cubic Ru3Si (#225) by PBEsol+DMFT => largest long-lived d-shell local moment in the paramagnetic state 0.727 Bohr magnetons, largest instantaneous d-shell magnetic moment 1.684 Bohr magnetons, ratio of the quasiparticle effective mass to the band mass 1.562
tetragonal LaCoGe (#109) by PBEsol+DMFT => largest long-lived d-shell local moment in the paramagnetic state 0.329 Bohr magnetons, largest instantaneous d-shell magnetic moment 1.488 Bohr magnetons, ratio of the quasiparticle effective mass to the band mass 1.439
monoclinic Nb2SnReSe8 (#8), uniaxial [010] strain of +0.75% by PBEsol+DMFT => largest long-lived d-shell local moment in the paramagnetic state 0.168 Bohr magnetons, largest instantaneous d-shell magnetic moment 1.705 Bohr magnetons, ratio of the quasiparticle effective mass to the band mass 1.094
TaCoSi (P42/mmc) by PBEsol+DMFT => largest long-lived d-shell local moment in the paramagnetic state 0.118 Bohr magnetons, largest instantaneous d-shell magnetic moment 1.408 Bohr magnetons, ratio of the quasiparticle effective mass to the band mass 1.156
trigonal NbVI6 (#162), uniaxial [11-20] strain of +1.5% by PBEsol+DMFT => largest long-lived d-shell local moment in the paramagnetic state 2.853 Bohr magnetons, largest instantaneous d-shell magnetic moment 3.049 Bohr magnetons
orthorhombic ScMnAl (#74) by PBEsol+DMFT => largest long-lived d-shell local moment in the paramagnetic state 1.565 Bohr magnetons, largest instantaneous d-shell magnetic moment 2.516 Bohr magnetons, ratio of the quasiparticle effective mass to the band mass 2.363
rhombohedral MnPtTe (#160), uniaxial [1-100] strain of -0.5% by PBEsol+DMFT => largest long-lived d-shell local moment in the paramagnetic state 4.179 Bohr magnetons, largest instantaneous d-shell magnetic moment 4.239 Bohr magnetons
monoclinic Sr2Fe2BiSbN (#8) by PBEsol+DMFT => largest long-lived d-shell local moment in the paramagnetic state 1.057 Bohr magnetons, largest instantaneous d-shell magnetic moment 2.087 Bohr magnetons, ratio of the quasiparticle effective mass to the band mass 2.106
LaCoNb2O7Br (P4/mmm), -0.75% biaxial strain in the (001) plane by PBEsol+DMFT => largest long-lived d-shell local moment in the paramagnetic state 2.835 Bohr magnetons, largest instantaneous d-shell magnetic moment 2.871 Bohr magnetons
trigonal Ti3S3Se2Te (#156), lattice parameters set to Hf3S3Se2Te values by PBEsol+DMFT => largest long-lived d-shell local moment in the paramagnetic state 0.000 Bohr magnetons, largest instantaneous d-shell magnetic moment 1.486 Bohr magnetons
orthorhombic MnB4 (#58), uniaxial [001] strain of +1.5% by PBEsol+DMFT => largest long-lived d-shell local moment in the paramagnetic state 0.464 Bohr magnetons, largest instantaneous d-shell magnetic moment 1.796 Bohr magnetons, ratio of the quasiparticle effective mass to the band mass 1.981
cubic Pb2FeNbO6 (#225), lattice parameters set to Pb2AlNbO6 values by PBEsol+DMFT => largest long-lived d-shell local moment in the paramagnetic state 4.595 Bohr magnetons, largest instantaneous d-shell magnetic moment 4.633 Bohr magnetons
tetragonal TiRhCu2 (#139) by PBEsol+DMFT => largest long-lived d-shell local moment in the paramagnetic state 0.103 Bohr magnetons, largest instantaneous d-shell magnetic moment 1.603 Bohr magnetons, ratio of the quasiparticle effective mass to the band mass 1.095
tetragonal MoCu3S4 (#111) by PBEsol+DMFT => largest long-lived d-shell local moment in the paramagnetic state 0.587 Bohr magnetons, largest instantaneous d-shell magnetic moment 1.825 Bohr magnetons, ratio of the quasiparticle effective mass to the band mass 1.529
orthorhombic Sr2Ni2Al (#71) by PBEsol+DMFT => largest long-lived d-shell local moment in the paramagnetic state 0.043 Bohr magnetons, largest instantaneous d-shell magnetic moment 0.908 Bohr magnetons, ratio of the quasiparticle effective mass to the band mass 1.164
tetragonal W2MoSi2 (#127) by PBEsol+DMFT => largest long-lived d-shell local moment in the paramagnetic state 0.090 Bohr magnetons, largest instantaneous d-shell magnetic moment 1.748 Bohr magnetons, ratio of the quasiparticle effective mass to the band mass 1.053